Simulation summary

With BEEF-vdW, we obtain for Au2CuSn4 (R-3m) a formation energy of -0.06 eV/atom. Calculations on Pd6Te (R-3m) with SCAN (remark: doubtful: it includes the strain energy of another functional's geometry) yield a formation energy of -0.17 eV/atom. With HSE06, we obtain for Rb2TeCl4Br2 (I4/mmm) a formation energy of -1.26 eV/atom. With LDA, we obtain for Sb$_4$Te$_3$ (#166) a formation energy of -0.08 eV/atom.